First-principles data

At the DFT (r2SCAN) level, a substitutional F impurity at the C site (F_C) in niobium gallium carbide MAX phase (P6₃/mmc) (1 out of 8) shows a lattice parameter a of 3.093 angstrom, a c of 13.97 angstrom, an average distance from the impurity site to the 6 nearest atoms of 2.369 angstrom and a change in average atomic volume of 0.107 %.

At the WC level, Pb substituting for Al (site 1 of 3) in Sr2MgAu3Al4 (C222) (1 in 12) (remark: doubtful: it includes the strain energy of another functional's geometry) shows an energy of substitution of 1.02 eV.

At the DFT (LDA) level, a substitutional Hg impurity at the Na site (Hg_Na) in sodium hydrogen fluoride (Pnnm) (1 out of 8) (remark: doubtful: it includes the strain energy of another functional's geometry) shows an energy of substitution of 4.96 eV.

According to hybrid DFT (HSE06), Ba₃Ga₂Ge₂ (Immm) has a computed E_gap of 0.00 eV.

According to DFT-PBEsol, a neutral N interstitial in Hf2ZrNbN4 (I-4m2) (32-atom cell) has a density of states N(E) averaged over approximately EF ± 0.4 eV of 0.335 states/eV per atom.

According to optB88-vdW, Pt substituting for Hf in rock-salt HfC (Fm-3m) (1 in 16) (remark: doubtful: it includes the strain energy of another functional's geometry) has an energy of substitution of 5.06 eV.

At the HSE12s level, the (010) surface plane of strontium metasilicate (Pna2₁) (slab thickness = 5.6 Å) shows a computed E_gap of 5.24 eV.

At the DFT-PBEsol level, the (110) surface plane of chalcopyrite MgSb₂Sn (slab thickness = 4.6 Å) shows a VBM depth below vacuum of 5.12 eV.